Q: What does DFT (r2SCAN) give for a (112̄0)-oriented Be₃Si₂O₇ surface in R32, #155?
A: The surface energy per unit area is 0.71 J m⁻².

Q: What does r2SCAN+rVV10 give for a (110)-oriented K₅InSe₄ surface in P2₁/c, #14?
A: The surface energy per unit area is 0.29 J m⁻².

Task: estimate the DFT (r2SCAN) result for a (100)-oriented TcOsGa₂AlGe surface in C2, #5.
Answer: surface energy per unit area 1.86 J m⁻²

Q: What does DFT (r2SCAN) give for a (112̄0)-oriented LaCuO₃ surface in R3̄c, #167?
A: The surface energy per unit area is 1.20 J m⁻².

Q: What does DFT (r2SCAN) give for a (100)-oriented LiBiS₂ surface in Fd3̄m, #227?
A: The surface energy per unit area is 0.31 J m⁻².

Q: What does DFT (r2SCAN) give for a (201)-oriented Zr₅Si₄ surface in P4₁2₁2, #92?
A: The surface energy per unit area is 1.99 J m⁻².

Task: estimate the DFT (r2SCAN) result for a (112̄0)-oriented MnFeS₂ surface in P3̄m1, #164.
Answer: surface energy per unit area 0.53 J m⁻²

Q: What does DFT (r2SCAN) give for the (10-11) surface of CrN in P-6m2?
A: The surface energy per unit area is 1.74 J m⁻².

Task: estimate the r2SCAN+rVV10 result for a (202̄1)-oriented 4H-AlN surface (remark: may be polar).
Answer: surface energy per unit area 3.31 J m⁻²

Q: What does DFT (r2SCAN) give for a (103)-oriented TaMo₃ surface in P4/mmm, #123?
A: The surface energy per unit area is 3.31 J m⁻².

Q: What does DFT (r2SCAN) give for a (118)-oriented HfZrAl₆ surface in I4/mmm, #139?
A: The surface energy per unit area is 1.57 J m⁻².

Q: What does r2SCAN+rVV10 give for a (001)-oriented SrY₂Te₄ surface in P2/m, #10?
A: The surface energy per unit area is 0.53 J m⁻².

Task: estimate the DFT (r2SCAN) result for the (061) surface of Li5AgIn4Al2Te12 in C2.
Answer: surface energy per unit area 0.37 J m⁻²

Q: What does DFT (r2SCAN) give for a (100)-oriented MgZn₂O₃ surface in Imm2, #44?
A: The surface energy per unit area is 1.28 J m⁻².

Task: estimate the DFT (r2SCAN) result for the (151) surface of ScGe3 in Cmcm.
Answer: surface energy per unit area 1.06 J m⁻²

Q: What does DFT (r2SCAN) give for the (103) surface of ZnB2Se4 in I-4?
A: The surface energy per unit area is 0.39 J m⁻².